compound  system  functional  remark  result
Ta(110)-supported Fe6 cluster  unreacted with the surface  RPBE  the same calculation in r2SCAN+rVV10 missed its lab check  energy change on going from the flat-lying to the heaped or upright form 0.79 eV
reaction Ru(dmpd)2* → Ru(dmpd)* + dmpd* on Ru(10-15) precovered with 5.9 NH per nm²  1.69 nm² cell, dmpd: 2,4-dimethylpentadienyl  rev-vdW-DF2  this method missed its lab check on clean surfaces' barriers; the layer rearranges into a higher form than its reference, and a lower one may exist; the search may have missed a lower arrangement of the layer; DFT didn't follow the whole path; the clean surface's value is doubtful  ΔΔE_TS (covered − clean, each vs. gas phase) 2.98 eV
aqueous oxidation of the Si-H bond of SiH(NH2)2-H (a cluster model of hydrogen-rich nitride or polysilazane) by peracetic acid  explicit solvation by 3 extra waters, 1 molar etchant, oxidation in more than one elementary step  r2SCAN-D4/SMD//B3LYP-D4  this method missed its lab check; the change with temperature is unreliable; probably overstates the barrier, as another protonated group would leave first  per-bond log10 TST rate (rate in s⁻¹) for 1 M etchant at T = 80 °C 8.5
CO-precovered Ir(111) (3.9 CO per nm²) with adsorbed OH  periodic surface cell of 1.03 square nanometres  rev-vdW-DF2  this method missed its lab check on clean surfaces  formation energy referenced to gas-phase H2O and H2 0.27 eV; change in adsorption energy relative to the clean surface (positive = weaker binding) 0.07 eV
gaseous SbHMe2  name: hydridodimethylantimony  G0W0@ωB97X-D3(BJ)//ωB97X-D3(BJ)  not checked against measurements  IE of occupied level 8, numbered from the top with degenerate levels merged 22.8 eV
clean strained-Ge (001) surface (2×1, −3.0% in-plane strain)  neutral Bi atom on Ge's site, 1.20 nm² simulation cell  RPBE//r2SCAN+rVV10  r2SCAN+rVV10 missed its lab check; includes a rearrangement of the surface  segregation energy from layer 9 to the surface layer, negative if favorable -2.36 eV; E_seg, 9th → 3rd layer, under a dimer row (negative if favorable) -0.50 eV
Hg-substituted GaN (P63mc, Ga-site dopant fraction 6.25%, dopant concentration 2.7×10²¹ cm⁻³)  periodic dopants in the neutral charge state, lattice vectors of the r2SCAN-relaxed undoped host, spin-orbit effects omitted  LAK on r2SCAN geometries  not checked against measurements  net magnetic moment per dopant 1 Bohr magnetons; on-site magnetic moment of mercury 0.10 Bohr magnetons; mag. moment on the atoms bonded to Hg 0.68 Bohr magnetons
Co atom dissolved interstitially in amorphous SrTiO3  charge state q = +2, lowest-energy site per supercell, averaged over supercells  r2SCAN  this method missed its lab check; a learned potential made the glass  minimum interatomic distance to Co 1.92 Å